First-principles data

At the DFT (PBE) level, CsPrTe₂ (P6₃/mmc) (remark: 4f moments left out) shows a net magnetic moment μ of 0.00 Bohr magnetons per atom.
At the DFT (r2SCAN) level, Li2Mn2Hg13O3 (P2/m) shows a net magnetic moment μ of 0.00 Bohr magnetons per atom.